Calculated properties

We ran AM05 on the (010) face of monoclinic Al2 As2 Ga1 P1 [Cm] (6.0 Å thick layer) (remark: doubtful: it includes the strain energy of another functional's geometry) and found that its surface energy γ is 0.79 J/m^2. We ran HSE on the As_i⁰ defect in tetragonal As2 In3 P1 [I-4m2] (biaxially strained by -1.5% in the (001) plane, cell of 30 atoms) and found that its largest on-site spin moment is 0.241 μB. We ran HSE06@PBE on the (100) face of tetragonal O4 S1 Zn1 [I-4] (5.0 Å thick layer) and found that its calculated energy band gap is 6.14 eV. When CoNiPt2 [I4/mmm] is calculated with GGA-PBE (remark: doubtful: it includes the strain energy of another functional's geometry), the E_form is -0.08 eV per atom. When rhombohedral BiAlO3 is calculated with r²SCAN, the calculated energy band gap is 3.33 eV. When the (010) face of orthorhombic O6 Pb2 Ti1 Zr1 [Amm2] (8.0 Å thick layer) is calculated with BLYP, the electron affinity is 2.23 eV. In experiments on Fe (phase not stated), the mean surface energy is 2.08 J/m² (at the melting point). We ran GGA-PBEsol on the (111) face of cubic Fe [Fm-3m] (9.8 Å thick layer) (remark: doubtful: the reference from which the result counts may be unsound) and found that its surface energy γ is 3.13 J/m^2. When the (11-20) face of hexagonal ordered Ta0.5Nb0.5C [P-6m2] (7.6 Å thick layer) is calculated with PET-OMat-S (machine-learned potential), the surface energy γ is 2.27 J/m^2. When the (11-20) surface of Sc2InAlN4 [P3m1] (3.5 Å film) is calculated with HSEsol, the ionisation energy is 5.20 eV. We ran GGA-PBE on the (001) face of monoclinic B1 Cs1 Se3 [P21/c] (6.1 Å thick layer) and found that its ⟨dNN⟩ is 2.326 Å, its distance between the top and bottom atomic planes of the slab is 7.252 Å and its minimum nearest-neighbour distance is 1.903 Å. As measured, bulk O4 Ta1 Y1 (phase not stated) has an optical gap of 5.1 eV (absorbance spectrum). When the (010) face of monoclinic O4 Ta1 Y1 [P21/c] (9.9 Å thick layer) is calculated with HSE06@PBE, the calculated energy band gap is 5.50 eV. When the B_P defect (site 4 of 5) in trigonal Mo3 P5 Ta1 W1 [P3m1] (1/20 substitution) is calculated with DFT-LDA, the substitution energy is 1.29 eV. We ran GGA-PBEsol on a neutral As vacancy (site 6 of 6) in In2Ga3AlAs6 [Cm] (36-atom cell) and found that its average outward breathing displacement of the defect's nearest neighbours is -0.179 Å and its displacement d_max of the most displaced host atom is 0.469 Å. We ran PET-MAD-S 1.6+D3(BJ) (machine-learned potential) on a sheet of Bi3SbS2TeSe3 [Cm] (2 layers) and found that its cleavage energy is 0.37 J/m^2. We ran r²SCAN on the Zn_Al defect (next to 2 N) in orthorhombic Al2 In2 N3 P1 [Pmm2] (1/8 substitution) (remark: doubtful: it includes the strain energy of another functional's geometry) and found that its substitution energy is 1.36 eV. When the V_Se⁰ defect (site 2 of 3) in trigonal Mo1 S1 Se3 W1 [P3m1] (24-atom supercell, elemental reference states) is calculated with PET-OMat-S+D3(BJ) (machine-learned potential), the E_form is 3.29 eV.